According to DFT-PBEsol, Mo self-diffusion along the Σ13 (431)[-111] symmetric tilt grain boundary in bcc Mo (remark: the same calculation in r2SCAN missed its lab check) has a V_Mo migration barrier along [-111] of 0.90 eV, a V_Mo migration barrier along [2-57] of 0.90 eV, an energy barrier for migration of molybdenum self-interstitials parallel to [-111] of 0.47 eV and an energy barrier for migration of molybdenum self-interstitials parallel to [2-57] of 0.47 eV. At the ωB97M-V//ωB97X-D3(BJ) level, the gas-phase dissociative ionization e⁻ + Al(tBu)Cl2 → AlCl2⁺ + tBu + 2 e⁻ (remark: not checked against measurements) shows a thermodynamic threshold (T = 0 K) of 10.82 eV.